At the transition-state theory on optB88-vdW//r2SCAN+rVV10 level, the reaction Cl* + Si3H8 → SiH3* + SiH2(SiH3)Cl on Si₀.₅Ge₀.₅(100)-(2×1) slab with one Cl adsorbed on each atom of the surface dimers (1.22 nm² surface unit cell, gas-phase pressure of 10 Pa) (remark: r2SCAN+rVV10 missed its lab check on sticking probabilities; a lower path may exist; one random arrangement of the alloy; with estimated vibrations) shows a log10 of the site-normalized net reaction rate in s⁻¹ at 150 °C, with competing channels neglected of -17.7, a log10 of the site-normalized net reaction rate in s⁻¹ at 250 °C, with competing channels neglected of -14.6, a log10 of the site-normalized net reaction rate in s⁻¹ at 350 °C, with competing channels neglected of -12.4 and a log10 of the site-normalized net reaction rate in s⁻¹ at 450 °C, with competing channels neglected of -10.8.
At the transition-state theory on optB88-vdW//r2SCAN+rVV10 level, the reaction MoCl5 → MoCl4* + Cl* at a full inhibitor layer of aniline (bound by aniline + OH* → C6H6N* + H2O; 3.3 per nm²), less one molecule per cell, on hydroxylated hexagonal La2O3(0001), with 10.0 OH per nm² (1.20 nm² cell, gas at 10 Pa) (remark: not checked against measurements; a surface atom is drawn up, over an unknown barrier; from a constrained structure, not a true saddle; other bonds change too; the slab has a lower form; the surface has many forms, and lower ones may exist; with estimated vibrations) shows a log10 of the reaction probability per impingement at T = 400 °C of 0.0.
According to r2SCAN+rVV10, the reaction RuO4 → RuO4* (between the inhibitors) at a full inhibitor layer of 1-hexyne (bound by BuCCH → C6H9* + ½ H2; 5.6 per nm²) on clean TiN(100) (surface cell area 1.78 nm²) (remark: not checked against measurements; its electronic state is in doubt; the adsorbed precursor is ionized, so this holds only at about one per cell; the inhibitors move aside, over an unknown barrier; the top may be a constrained point on the way into the layer) has a transition-state energy relative to the adsorbed state of 0.13 eV.
At the transition-state theory on rev-vdW-DF2//r2SCAN+rVV10 level, the reaction [C4H9N]H* + RuO4 → [C4H9N]ORuO2(OH)* at a full inhibitor layer of butylamine (bound by BuNH2 → C4H10N* + ½ H2; 6.1 per nm²) on bare Cu(111) slab (1.48 nm² surface unit cell, gas-phase pressure of 10 Pa) (remark: not checked against measurements; an unconfirmed saddle; the adsorbed precursor is ionized, so this holds only at about one per cell; with estimated vibrations) shows a log10 of the first-order rate constant for reaction of the adsorbed species, in s⁻¹, at 250 °C of 0.3.
According to transition-state theory on ωB97M-V//r2SCAN+rVV10, the reaction O-H* + HfCl4 → O-HfCl3* + HCl at a full inhibitor layer of (dimethylamino)dimethyl(3,3,3-trifluoropropyl)silane (bound by SiMe2(C2H4CF3)(NMe2) + H* → SiC5H10F3* + C2H7N; 2.1 per nm²), less one molecule per cell, on amorphous SiO₂ surface with an OH density of 4.1 nm⁻² (1.45 nm² surface unit cell, gas-phase pressure of 10 Pa) (remark: not checked against measurements; one patch of a glass that a learned potential made; the slab has a lower form; with estimated vibrations) has a log10 of the site-normalized net reaction rate in s⁻¹ at 150 °C, with competing channels neglected of 2.8, a log10 of the site-normalized net reaction rate in s⁻¹ at 250 °C, with competing channels neglected of 2.1 and a log10 of the site-normalized net reaction rate in s⁻¹ at 350 °C, with competing channels neglected of 1.6.
According to optB88-vdW//r2SCAN+rVV10, the reaction [C6H6N]* + Ru(tmm)(CO)3 → [C6H6N]Ru(tmm)(CO)2* + CO (Ru(tmm)(CO)3 = tricarbonyl(trimethylenemethane)ruthenium) at a full inhibitor layer of aniline (bound by aniline → C6H6N* + H*; 3.6 per nm²) on bare CoSi₂(111) slab with a Si-Co-Si top trilayer (surface cell area 1.10 nm²) (remark: not checked against measurements; from a constrained structure, not a true saddle) has an E_TS − E(separated reactants) of 4.46 eV and a transition-state energy relative to the adsorbed state of 5.23 eV.
At the transition-state theory on optB88-vdW//r2SCAN+rVV10 level, the reaction Mn(EtCp)2 → C14H17Mn* + H* (by C-H scission; Mn(EtCp)2 = bis(ethylcyclopentadienyl)manganese) on bare Ru(0001) (1.01 nm² cell, gas at 10 Pa) (remark: r2SCAN+rVV10 missed its lab check on sticking probabilities; crowded by its periodic images; the gas's spin state is unsure) shows a log10 of the reaction probability per impingement at T = 250 °C of 0.0.
At the optB88-vdW//r2SCAN+rVV10 level, the reaction C8H17S* → C8H16 + SH* at a full inhibitor layer of 1-octanethiol (bound by OctSH → C8H17S* + ½ H2; 6.1 per nm²) on bare W(110) slab (surface cell area 1.48 nm²) (remark: r2SCAN+rVV10 missed its lab check on layers' densities and losses; a higher saddle may lie on the way; the saddle may be that of another motion) shows an activation barrier of 2.18 eV.